Computed values

compound & case & theory & result \\
\hline
gaseous YH⁻ & doublet, anion of: yttrium monohydride & ωB97X-D3(BJ) & Y-H internuclear distance 2.053 Å \\
gaseous YH(OEt)2⁺ & doublet, cation of: diethoxohydridoyttrium & ωB97X-D3(BJ) & distance from the yttrium centre to a ligand hydrogen atom 2.911 Å; distance from the yttrium centre to a ligand oxygen atom 1.946 Å; θ$_{min}$(H–Y–O) 121 degrees; maximum H–Y–O valence angle 122 degrees; θ_O-Y-O 117 degrees \\
gaseous YH2(NH2)⁻ & doublet, anion of: amidodihydridoyttrium & ωB97X-D3(BJ) & distance from the yttrium centre to a ligand hydrogen atom 2.061 Å; Y-N internuclear distance 2.165 Å; θ_H-Y-H 111 degrees; H–Y–N angle 108 degrees \\
gaseous YH(vinyl)2⁻ & doublet, anion of: hydridodivinylyttrium & ωB97X-D3(BJ) & distance from the yttrium centre to a ligand hydrogen atom 2.062 Å; distance from the yttrium centre to a ligand carbon atom 2.346 Å; θ_C-Y-C 107 degrees; C–Y–H angle 112 degrees \\